The reaction O-Hf(OMe)3* + H2S → O-Hf(OMe)2(SH)* + MeOH (co-reactant's ligand exchange; following O-H* + Hf(OMe)4 → O-Hf(OMe)3* + MeOH; the grafted Hf is bonded to one O and one OH of the surface) on α-cristobalite SiO2(101) with single silanols (one OH per surface Si) at 4.9 per nm² (1.63 nm² cell) was studied in transition-state theory on r2SCAN+rVV10 (remark: this method missed its lab check on barriers; the products lie above the transition state), where its log₁₀ of the first-order rate constant for reaction from the adsorbed state, in s⁻¹, at 400 °C equals 10.4.
The reaction H* + H* → H2(g) (recombinative desorption) at facing atoms of two dimer rows (Ge-H and Ge-H) on H-passivated Si(001)-(2×1) (2.36 nm² cell) was studied in transition-state theory on HSE06-D3(BJ)//r2SCAN+rVV10 (remark: r2SCAN+rVV10 missed its lab check on barriers; the path was followed in a higher electronic state), where its decadic logarithm of the kinetic constant for passing over the barrier, k in s⁻¹, at 400 °C equals -1.6, its decadic logarithm of the kinetic constant for passing over the barrier, k in s⁻¹, at 600 °C equals 1.9, its decadic logarithm of the kinetic constant for passing over the barrier, k in s⁻¹, at 800 °C equals 4.1 and its decadic logarithm of the kinetic constant for passing over the barrier, k in s⁻¹, at 1000 °C equals 5.6.